## La2PdAu3Si4 [P-4m2]
DFT-r2SCAN results
σ_abs/V for a small spherical nanoparticle in water at λ = 400–700 nm: 16 μm²/μm³
σ_abs/V for a small spherical nanoparticle in water at λ = 700–1350 nm: 7.5 μm²/μm³

## C8H12CdN6O4S2 [P2_1/c]
r²SCAN+rVV10 results
ratio of bulk modulus to shear modulus: 2.68
longitudinal sound velocity: 4.30 km s⁻¹
transverse acoustic velocity: 2.15 km s⁻¹
mean sound velocity vm: 2.41 km s⁻¹
Debye temperature θD: 317 K
minimum lattice thermal conductivity κ_min: 0.94 W/(m K)

## Cs2Al2O(PO4)2 [P-1]
DFT-r2SCAN results
average Bader volume per Cs atom: 37.0 Å³
average Bader volume per Al atom: 3.5 Å³
average Bader volume per P atom: 2.8 Å³
average Bader volume per O atom: 18.2 Å³

## Mg4Ni [I4/m]
DFT-r2SCAN results
formation enthalpy: -0.05 eV per atom